Simulation summary

hybrid DFT (HSE06) run on MnFe2Si (Fm-3m), Be substituting for Mn, 1 in 8 (remark: doubtful: the cell isn't fully relaxed) finished: density of states within about 0.4 eV of the Fermi level = 0.389 states/eV per atom, spin polarisation near the Fermi level = -52.64 %, net spin moment of the cell = 64.52 μB, largest spin moment on one atom = 3.748 μB